A neutral vacancy on the hafnium sublattice (site 1 of 2) in Hf2Zr2MoC5 in R3m, No. 160 (30-atom cell) was studied in r2SCAN (remark: doubtful: the cells may differ in a second way, such as a distortion that only some of them made, so their differences needn't come from the stated change), where its maximum host-atom displacement equals 0.197 Å.
Within r2SCAN, neutral nitrogen in an interstitial position in Ti2AlC in R-3m, No. 166 (28-atom cell) is found to have a maximum host-atom displacement of 0.123 Å.
A neutral vacancy on the platinum sublattice (12-fold site) in YPt3P in I4mm, No. 107 (25-atom cell) was studied in r2SCAN, where its maximum host-atom displacement equals 0.137 Å.
Within r2SCAN, a neutral F vacancy in RbHgGaF6 in P312 (27-atom cell) is found to have a maximum host-atom displacement of 1.055 Å.
Neutral hydrogen in an interstitial position in SrCoO6At in P312, No. 149 (27-atom cell) was studied in r2SCAN, where its maximum host-atom displacement equals 0.041 Å.
Within PBEsol, neutral hydrogen in an interstitial position in AuAsTe in P-1, No. 2 (30-atom cell) is found to have a maximum host-atom displacement of 0.741 Å.
Within r2SCAN, neutral boron in an interstitial position in ε-triiron carbide (24-atom cell) is found to have a maximum host-atom displacement of 0.164 Å.
Within r2SCAN, a neutral selenium self-interstitial in KCr5Se8 in C2/m, No. 12 (28-atom cell) is found to have a maximum host-atom displacement of 0.758 Å.
A neutral Zn interstitial in Cd2Zn4S3Se3 in P3m1 (48-atom cell) was studied in r2SCAN, where its maximum host-atom displacement equals 0.304 Å.
Within r2SCAN, neutral oxygen in an interstitial position in NbRhP in Pnma, No. 62 (24-atom cell) is found to have a maximum host-atom displacement of 0.315 Å.
Within r2SCAN, neutral boron in an interstitial position in HfCuAl5 in P4/mmm, No. 123 (28-atom cell) is found to have a maximum host-atom displacement of 0.152 Å.
Within r2SCAN, a neutral oxygen self-interstitial in gillardite (H6Cu3NiO6Cl2) (36-atom cell) is found to have a maximum host-atom displacement of 0.288 Å.
Within r2SCAN, a neutral iron self-interstitial in Zr2FePtSb2 in I-42d, No. 122 (24-atom cell) (remark: doubtful) is found to have a maximum host-atom displacement of 0.074 Å.
Within r2SCAN, a neutral titanium antisite on the aluminum site in TiRh2Al in I4/mmm, No. 139 (32-atom cell) is found to have a maximum host-atom displacement of 0.049 Å.
A neutral cesium self-interstitial in CsF2 in I4/mmm, No. 139 (30-atom cell) was studied in r2SCAN, where its maximum host-atom displacement equals 1.597 Å.
Within r2SCAN, neutral hydrogen in an interstitial position in CaNbSi2O7 in C2, No. 5 (33-atom cell) is found to have a maximum host-atom displacement of 0.378 Å.
A neutral P interstitial in In3AlP2Sb2 in Cmm2 (32-atom cell) was studied in HSE06, where its maximum host-atom displacement equals 1.077 Å.
Neutral boron in an interstitial position in Zr10Ga6C in P-31m, No. 162 (34-atom cell) was studied in r2SCAN, where its maximum host-atom displacement equals 0.089 Å.
Within r2SCAN, a neutral tin self-interstitial in ordered Pb2SnS1.5Te1.5 in P3m1, No. 156 (48-atom cell) is found to have a maximum host-atom displacement of 1.581 Å.
Neutral oxygen in an interstitial position in TaW4N5 in Cm, No. 8 (30-atom cell) was studied in r2SCAN, where its maximum host-atom displacement equals 0.552 Å.
Neutral hydrogen in an interstitial position in MoNi8 in I4/mmm, No. 139 (27-atom cell) was studied in r2SCAN, where its maximum host-atom displacement equals 0.035 Å.
Within r2SCAN, a neutral germanium self-interstitial in GeSi2 in P63/mmc, No. 194 (36-atom cell) is found to have a maximum host-atom displacement of 1.377 Å.
A neutral titanium antisite on the ruthenium site (next to 1 Ga, 6 Ru and 7 Ti) in Ti2Ru3Ga in P-3m1, No. 164 (36-atom cell) was studied in r2SCAN, where its maximum host-atom displacement equals 0.125 Å.
Neutral hydrogen in an interstitial position in Ga3BAs4 in P3m1, No. 156 (32-atom cell) was studied in r2SCAN, where its maximum host-atom displacement equals 0.535 Å.